First-principles data

formula  symmetry  system  method  remark  result
AlGaNP  P1, triclinic  -  PET-MAD-S 1.6 (machine-learned potential)  -  volume 15.2 Å³ per atom
KPS  P2<sub>1</sub>/m, monoclinic  -  DFT (PBEsol)  -  formation energy -0.65 eV per atom
Sr<sub>2</sub>InO<sub>3</sub>H  I4mm, tetragonal  -  DFT (r2SCAN)  without LO-TO splitting  highest zone-center phonon 1008 cm⁻¹
FrBe<sub>2</sub>BO<sub>3</sub>F<sub>2</sub>  R32, rhombohedral  +1% biaxial strain in the (0001) plane  hybrid DFT (HSE06)  -  calculated band gap 7.36 eV
HfZrSSe<sub>2</sub>Te  P1, triclinic  -  rVV10  -  volume 27.0 Å³ per atom
TiMo<sub>3</sub>Se<sub>2</sub>Te<sub>6</sub>  P3m1, trigonal  -  rVV10  -  lowest optical phonon at the zone centre (negative if imaginary) 13.48 cm⁻¹
MgAg<sub>2</sub>SiTe<sub>4</sub>  I-42m, tetragonal  -3% biaxial strain in the (100) plane  DFT (r2SCAN)  -  volume 30.6 Å³ per atom
ordered Ge<sub>0.125</sub>Si<sub>0.875</sub>C  P-4m2, tetragonal  -  PET-OMAD-S+D3(BJ) (machine-learned potential)  without LO-TO splitting  highest zone-center phonon 911 cm⁻¹